Calculated properties

Q: What does DD-PBE0 on HSE06 geometries give for the (Li_Ga + O_N) complex in wurtzite GaN (#186) (charge +1, spin 1, about C1 symmetry, nucleus: Ga with 4 N at 1.93 to 1.95 Å, 1.95 Å from the atom with the most spin, the 2nd highest in isotropic coupling's size of 3 such) (remark: the isotropic part lacks core polarization)?
A: The isotropic hf interaction constant a of ⁶⁹Ga is -48.8 MHz and the Ga-69 dipolar hyperfine constant A_dip (A∥ = A_iso + 2A_dip) is 0.94 MHz.